{"compound": "half-Heusler ScPdSb", "method": "PET-OMat-S (machine-learned potential)", "lattice thermal conductivity (κ_xx + κ_yy + κ_zz)/3 at 300 K [W m-1 K-1]": 12.12, "average κ_L at 300 K (isotopically pure) [W m-1 K-1]": 12.45}
{"compound": "tetragonal Al2AsSb", "space_group": "P-4m2, #115", "system": "+2.4% [001] uniaxial strain", "method": "PET-OMat-S (machine-learned potential)", "lattice thermal conductivity (κ_xx + κ_yy + κ_zz)/3 at 300 K [W m-1 K-1]": 36.91, "κ_ph(300 K) perpendicular to the c axis [W m-1 K-1]": 38.45, "lattice contribution to the c-axis thermal conductivity at 300 K [W m-1 K-1]": 33.84, "average κ_L at 300 K (isotopically pure) [W m-1 K-1]": 37.58}
{"compound": "diamond (carbon)", "method": "PBEsol", "lattice thermal conductivity (κ_xx + κ_yy + κ_zz)/3 at 300 K [W m-1 K-1]": 2369, "average κ_L at 300 K (isotopically pure) [W m-1 K-1]": 3256, "experiment": "thermal conductivity = 19.5 W/(cm K) (diamond, 300 K)"}
{"compound": "B4 magnesium selenide", "system": "pressurized to 1.5 GPa", "method": "PET-OMat-S (machine-learned potential)", "lattice thermal conductivity (κ_xx + κ_yy + κ_zz)/3 at 300 K [W m-1 K-1]": 16.51, "κ_ph(300 K) perpendicular to the c axis [W m-1 K-1]": 15.54, "lattice contribution to the c-axis thermal conductivity at 300 K [W m-1 K-1]": 18.45, "average κ_L at 300 K (isotopically pure) [W m-1 K-1]": 17.64}
{"compound": "tetragonal lithium carbodiimide", "space_group": "I4/mmm, #139", "method": "PET-MAD-S 1.6 (machine-learned potential)", "lattice thermal conductivity (κ_xx + κ_yy + κ_zz)/3 at 300 K [W m-1 K-1]": 14.16, "κ_ph(300 K) perpendicular to the c axis [W m-1 K-1]": 16.06, "lattice contribution to the c-axis thermal conductivity at 300 K [W m-1 K-1]": 10.36, "average κ_L at 300 K (isotopically pure) [W m-1 K-1]": 14.43}
{"compound": "sphalerite (zinc(II) sulfide)", "method": "PBEsol", "remark": "doubtful", "lattice thermal conductivity (κ_xx + κ_yy + κ_zz)/3 at 300 K [W m-1 K-1]": 40.63, "average κ_L at 300 K (isotopically pure) [W m-1 K-1]": 47.37, "experiment": "thermal conductivity = 27 W/(m K) (m-ZnS grade)"}
{"compound": "tetragonal Al2BAs3", "space_group": "I-4m2, #119", "method": "PET-OMat-S (machine-learned potential)", "lattice thermal conductivity (κ_xx + κ_yy + κ_zz)/3 at 300 K [W m-1 K-1]": 39.44, "κ_ph(300 K) perpendicular to the c axis [W m-1 K-1]": 44.27, "lattice contribution to the c-axis thermal conductivity at 300 K [W m-1 K-1]": 29.79, "average κ_L at 300 K (isotopically pure) [W m-1 K-1]": 39.72}
{"compound": "rhombohedral WSeTe", "space_group": "R3m, #160", "method": "PET-OMat-S+D3(BJ) (machine-learned potential)", "lattice thermal conductivity (κ_xx + κ_yy + κ_zz)/3 at 300 K [W m-1 K-1]": 19.61, "κ_ph(300 K) perpendicular to the c axis [W m-1 K-1]": 28.26, "lattice contribution to the c-axis thermal conductivity at 300 K [W m-1 K-1]": 2.308, "average κ_L at 300 K (isotopically pure) [W m-1 K-1]": 20.50}
{"compound": "tetragonal Mg2STe", "space_group": "P-4m2, #115", "method": "PET-MAD-S 1.6 (machine-learned potential)", "lattice thermal conductivity (κ_xx + κ_yy + κ_zz)/3 at 300 K [W m-1 K-1]": 16.63, "κ_ph(300 K) perpendicular to the c axis [W m-1 K-1]": 18.00, "lattice contribution to the c-axis thermal conductivity at 300 K [W m-1 K-1]": 13.90, "average κ_L at 300 K (isotopically pure) [W m-1 K-1]": 17.88}
{"compound": "CdAs2O6", "space_group": "P-31m", "method": "PET-OMat-S (machine-learned potential)", "lattice thermal conductivity (κ_xx + κ_yy + κ_zz)/3 at 300 K [W m-1 K-1]": 8.797, "κ_ph(300 K) perpendicular to the c axis [W m-1 K-1]": 11.03, "lattice contribution to the c-axis thermal conductivity at 300 K [W m-1 K-1]": 4.323, "average κ_L at 300 K (isotopically pure) [W m-1 K-1]": 8.899}
{"compound": "marcasite iron disulphide", "space_group": "Pnnm, #58", "system": "-1.5% [001] uniaxial strain", "method": "PET-OMAD-S+D3(BJ) (machine-learned potential)", "lattice thermal conductivity (κ_xx + κ_yy + κ_zz)/3 at 300 K [W m-1 K-1]": 73.58, "average κ_L at 300 K (isotopically pure) [W m-1 K-1]": 78.76, "experiment": "unstrained FeS2 (pyrite, Pa-3): thermal conductivity = 37.9 W/(m K) (273 K)"}
{"compound": "BeTe", "space_group": "F-43m", "system": "at 0.5 GPa", "method": "PET-OMAD-S+D3(BJ) (machine-learned potential)", "lattice thermal conductivity (κ_xx + κ_yy + κ_zz)/3 at 300 K [W m-1 K-1]": 101.7, "average κ_L at 300 K (isotopically pure) [W m-1 K-1]": 178.8}
{"compound": "calcite LuBO3", "space_group": "R-3c", "method": "PET-OMat-S (machine-learned potential)", "lattice thermal conductivity (κ_xx + κ_yy + κ_zz)/3 at 300 K [W m-1 K-1]": 8.200, "κ_ph(300 K) perpendicular to the c axis [W m-1 K-1]": 7.838, "lattice contribution to the c-axis thermal conductivity at 300 K [W m-1 K-1]": 8.925, "average κ_L at 300 K (isotopically pure) [W m-1 K-1]": 8.311}
{"compound": "rhombohedral YTlTe2", "space_group": "R-3m, #166", "method": "PET-OMAD-S (machine-learned potential)", "lattice thermal conductivity (κ_xx + κ_yy + κ_zz)/3 at 300 K [W m-1 K-1]": 1.138, "κ_ph(300 K) perpendicular to the c axis [W m-1 K-1]": 1.153, "lattice contribution to the c-axis thermal conductivity at 300 K [W m-1 K-1]": 1.108, "average κ_L at 300 K (isotopically pure) [W m-1 K-1]": 1.139}
{"compound": "K2NiF4-type dibarium stannate", "system": "pressurized to 3 GPa", "method": "PET-MAD-S 1.6 (machine-learned potential)", "lattice thermal conductivity (κ_xx + κ_yy + κ_zz)/3 at 300 K [W m-1 K-1]": 7.474, "κ_ph(300 K) perpendicular to the c axis [W m-1 K-1]": 8.208, "lattice contribution to the c-axis thermal conductivity at 300 K [W m-1 K-1]": 6.006, "average κ_L at 300 K (isotopically pure) [W m-1 K-1]": 7.530}
{"compound": "rutile zinc difluoride", "system": "+1% (001) biaxial strain", "method": "PET-OMAD-S (machine-learned potential)", "lattice thermal conductivity (κ_xx + κ_yy + κ_zz)/3 at 300 K [W m-1 K-1]": 6.909, "κ_ph(300 K) perpendicular to the c axis [W m-1 K-1]": 6.019, "lattice contribution to the c-axis thermal conductivity at 300 K [W m-1 K-1]": 8.690, "average κ_L at 300 K (isotopically pure) [W m-1 K-1]": 6.977}
{"compound": "rock-salt PbTe", "space_group": "Fm-3m", "method": "PBEsol", "lattice thermal conductivity (κ_xx + κ_yy + κ_zz)/3 at 300 K [W m-1 K-1]": 2.635, "average κ_L at 300 K (isotopically pure) [W m-1 K-1]": 2.648, "experiment": "thermal conductivity = 2.3 W/(m K) (300 K, lattice part)"}
{"compound": "trigonal B2NP", "space_group": "P3m1, #156", "system": "+0.75% (0001) biaxial strain", "method": "PET-OMat-S (machine-learned potential)", "lattice thermal conductivity (κ_xx + κ_yy + κ_zz)/3 at 300 K [W m-1 K-1]": 28.46, "κ_ph(300 K) perpendicular to the c axis [W m-1 K-1]": 22.36, "lattice contribution to the c-axis thermal conductivity at 300 K [W m-1 K-1]": 40.66, "average κ_L at 300 K (isotopically pure) [W m-1 K-1]": 29.16}
{"compound": "delafossite CuScO2", "space_group": "R-3m", "method": "PBEsol", "remark": "doubtful", "lattice thermal conductivity (κ_xx + κ_yy + κ_zz)/3 at 300 K [W m-1 K-1]": 14.33, "lattice contribution to the c-axis thermal conductivity at 300 K [W m-1 K-1]": 15.29, "average κ_L at 300 K (isotopically pure) [W m-1 K-1]": 14.50}
{"compound": "cubic Sr3CaS4", "space_group": "Pm-3m, #221", "method": "PET-MAD-S 1.6 (machine-learned potential)", "lattice thermal conductivity (κ_xx + κ_yy + κ_zz)/3 at 300 K [W m-1 K-1]": 9.296, "average κ_L at 300 K (isotopically pure) [W m-1 K-1]": 9.370}
{"compound": "trigonal GaAl2N3", "space_group": "P-3m1, #164", "method": "PBEsol", "remark": "doubtful", "lattice thermal conductivity (κ_xx + κ_yy + κ_zz)/3 at 300 K [W m-1 K-1]": 19.21, "κ_ph(300 K) perpendicular to the c axis [W m-1 K-1]": 20.48, "lattice contribution to the c-axis thermal conductivity at 300 K [W m-1 K-1]": 16.69, "average κ_L at 300 K (isotopically pure) [W m-1 K-1]": 19.32}
{"compound": "antifluorite rubidium sulphide", "space_group": "Fm-3m, #225", "method": "PET-OMat-S (machine-learned potential)", "lattice thermal conductivity (κ_xx + κ_yy + κ_zz)/3 at 300 K [W m-1 K-1]": 1.933, "average κ_L at 300 K (isotopically pure) [W m-1 K-1]": 1.941}
{"compound": "cubic ScAuSi", "space_group": "F-43m, #216", "method": "PET-OMat-S+D3(BJ) (machine-learned potential)", "lattice thermal conductivity (κ_xx + κ_yy + κ_zz)/3 at 300 K [W m-1 K-1]": 11.07, "average κ_L at 300 K (isotopically pure) [W m-1 K-1]": 11.15}
{"compound": "zinc-blende InP", "space_group": "F-43m", "system": "at 6 GPa", "method": "PET-MAD-S 1.6+D3(BJ) (machine-learned potential)", "lattice thermal conductivity (κ_xx + κ_yy + κ_zz)/3 at 300 K [W m-1 K-1]": 47.18, "average κ_L at 300 K (isotopically pure) [W m-1 K-1]": 47.58, "experiment": "InP (cubic, F-43m) at ambient pressure: thermal conductivity = 70 W/(m K)"}